PBEsol on HSE06 geometries run on wurtzite AlN, defect pair of germanium on the aluminum site and gallium on the aluminum site (Ge_Al–Ga_Al), charge 0, spin 1/2, about Cs symmetry, nucleus: N with 4 Al at 1.88 to 1.89 Å, 4.8 Å from the atom with the most spin (remark: this charge is never the stable one; rough, as it's sensitive to the k-mesh) finished: ¹⁴N Fermi contact hyperfine constant = 12.3 MHz, axial part b of the ¹⁴N hyperfine interaction (A∥ = a_iso + 2b) = 0.28 MHz